First-principles data

According to DFT (PBEsol), Zn2GaAl in C2/m has a formation energy of 0.03 eV/atom.
At the vdW-DF-C09 level, ZrTiTe4 in P2/m shows an average DOS within approximately ±0.4 eV of the Fermi level of 0.461 states/eV per atom.
At the PET-OMAD-S (machine-learned potential) level, BaCaSi4 in P6/mmm ((2+2) SL) shows a bulk modulus K of 55 GPa.
According to HSE06 hybrid DFT, LaGaTeSe in Pm (2 + 2 superlattice) has an optical transition energy (median) of 4.029 eV.